ScInN2 [R-3m], -4.5% uniaxial strain along [0001]
functional: DFT (PBEsol)
atomic volume: 12 Å³/atom